Simulation summary

Calculations on a H–Si defect pair (Hᵢ–Si(C)) in 4H-SiC (C k-site, spin moment 1 μB at q = 0, 0 μB at q = -1, not the ground-state structure at q = 0 but a metastable one) with HSE06 + one-dimensional multiphonon theory (remark: one charge is never the lowest (negative U); other routes probably dominate; such values missed their lab check badly, and real capture can be far faster) yield a σ_p(T = 150 K) for direct multiphonon capture of a hole at a defect of charge -1 of 1.5e-20 cm², a σ_p(T = 450 K) for direct multiphonon capture of a hole at a defect of charge -1 of 1.7e-20 cm², a hole capture coefficient C_p at 300 K by direct multiphonon capture, initial charge state -1 of 1.1e-13 cm³/s and an activation energy of the hole capture cross section near 300 K for charge state -1 of 0.01 eV.